[r²SCAN] BaNi2P2 (I4/mmm), (102) surface, no spin: work function φ = 3.76 eV
[r²SCAN] Ta3Pd7Au2(118) surface (I4/mmm, tetragonal): work function φ = 4.69 eV
[r²SCAN] La2PdCu5(132) surface (Cmcm, orthorhombic): work function φ = 3.41 eV
[r2SCAN+rVV10] Sc5Cu4Ag(111) surface (P4/mmm, tetragonal): work function φ = 3.56 eV
[r²SCAN] AgCd(210) surface (Pm-3m, cubic): work function φ = 4.08 eV
[r²SCAN] Sc5HfN4 (C2/m), (11-2) surface: work function φ = 2.62 eV
[r²SCAN] SrPd2Si2 (I4/mmm), (103) surface: work function φ = 3.48 eV
[r2SCAN+rVV10] SrCu2Sb2(112) surface (P4/nmm, tetragonal): work function φ = 4.10 eV